Simulation summary

With r²SCAN+D3(BJ), we obtain for CaCO$_{3}$ (calcium carbonate) in Pnma an electron effective mass of 1.31 m_e. With PBEsol, we obtain for Y3AlIn2N6 in P31m an electron effective mass of 0.16 m_e. With PBE+D3(BJ), we obtain for ordered GaSe$_{0.75}$S$_{0.25}$ in P3m1 (+5.4% shear, axes [11$\bar{2}$0] and [0001]) an electron effective mass of 0.13 m_e. Calculations on HgPNI2 in Amm2 (at 2 GPa) with optB88-vdW (remark: doubtful: the k-points may have missed a band edge, or a crossing of bands) yield an electron effective mass of 0.73 m_e. With PBEsol, we obtain for Ge$_{3}$N$_{8}$Si$_{2}$Ti in Pm an electron effective mass of 1.40 m_e. Calculations on ordered MgSn$_{0.25}$Ge$_{0.25}$Si$_{0.5}$N$_{2}$ in P1 with PBE yield an electron effective mass of 0.30 m_e. With PW91, we obtain for ScInAl4N6 in Cm an electron effective mass of 0.32 m_e. With PBEsol, we obtain for HfZrO4 in Pmmn an electron effective mass of 0.91 m_e. With PBE, we obtain for Ge$_{2}$Pd$_{2}$ScTa in R3m an electron effective mass of 0.97 m_e. Calculations on HfS$_{2}$ (hafnium disulfide) in Fd$\bar{3}$m (+1% isotropic strain within the (111) plane) with PBE yield an electron effective mass of 0.33 m_e. Calculations on O$_{5}$SbTa in I4mm with PBEsol yield an electron effective mass of 0.98 m_e. Calculations on ordered Al$_{0.25}$In$_{0.5}$Ga$_{0.25}$N in Cm (+0.75% shear, axes [010] and [100]) with TPSS yield an electron effective mass of 0.09 m_e.